Simulation summary

Q: What does r2SCAN with half a core hole give for an O atom (neighbours Ga at 1.85 Å (which has 4 O), Ga at 1.90 Å (5 O), In at 2.11 Å (5 O); 2.6 Å from the defect) at an O vacancy (charge +2; the missing O was bonded to 3 Ga; nearest metals Ga at 1.8 Å, Ga at 2.1 Å, Ga at 2.8 Å, In at 3.1 Å and Ga at 3.5 Å) in amorphous oxide of In and Ga in the atomic ratio 1:2 (remark: such values missed their lab check; a learned potential made the glass)?
A: The shift in the O K-edge absorption threshold with respect to the same atom without the defect is 0.42 eV and the O K-edge absorption centroid shift relative to the same atom without the defect is 0.27 eV.

Task: estimate the HSE06 ΔSCF result for an O atom (bonded to 2 Si at 1.62 to 1.64 Å with an angle of 133°; 2.6 Å from the defect's centre; 1.5 Å into the amorphous SiO2 from the interface) at interstitial H (charge 0; spin moment 1 μB; 0.1 Å into the Si from the interface) in a stack of SiO2 film on the Si(001) substrate in model 2 (remark: atoms' shifts narrowly missed their lab check; one small model of the interface; the mean of any spin-split line).
Answer: O 1s CLS vs. mean BE inside defect-free a-SiO2 -0.58 eV